The reaction C6H4N3* + H* → benzotriazole at a full inhibitor layer of benzotriazole (bound by benzotriazole + OH* → C6H4N3* + H2O; 2.1 per nm²) on amorphous SiO2 with 4.1 OH per nm² (1.45 nm² cell) was studied in transition-state theory on optB88-vdW//r2SCAN+rVV10 (remark: r2SCAN+rVV10 missed its lab check on layers' densities and losses; one patch of a glass that a learned potential made; the saddle covers only part of the step; the slab has a lower form), where its Arrhenius Ea,fwd at 250 °C equals 1.71 eV, its log10(kf/s⁻¹) at 250 °C equals -3.6 and its log10 of the backward rate constant (s⁻¹) at 250 °C equals 12.7.

Within transition-state theory on optB88-vdW//r2SCAN+rVV10, the reaction C5H9O2* + H* → tBuCOOH at a full inhibitor layer of pivalic acid (bound by tBuCOOH + NH2* → C5H9O2* + NH3; 3.4 per nm²) on amorphous Si3N4 film surface with NH2 and NH site densities of 4.3 and 4.3 nm⁻², respectively (in-plane cell area 1.16 nm²) (remark: r2SCAN+rVV10 missed its lab check on layers' densities and losses; a higher saddle may lie on the way; its edge-sharing tetrahedra may be unusually reactive; one patch of a glass that a learned potential made; the slab has a lower form) is found to have an Arrhenius Ea,fwd at 250 °C of 2.93 eV, a log10(kf/s⁻¹) at 250 °C of -14.7 and a log10 of the backward rate constant (s⁻¹) at 250 °C of 1.4.

Within transition-state theory on rev-vdW-DF2//r2SCAN+rVV10, the reaction C4H10O3P* + H* → BuPO3H2 at a full inhibitor layer of butylphosphonic acid (bound by BuPO3H2 + OH* → PC4H10O3* + H2O; 5.4 per nm²) on non-crystalline Al2O3 with 7.2 surface OH groups per square nanometer (in-plane cell area 1.11 nm²) (remark: r2SCAN+rVV10 missed its lab check on layers' densities and losses; a higher saddle may lie on the way; one patch of a glass that a learned potential made; the slab has a lower form) is found to have an Arrhenius Ea,fwd at 250 °C of 1.06 eV and a log10(kf/s⁻¹) at 250 °C of 2.8.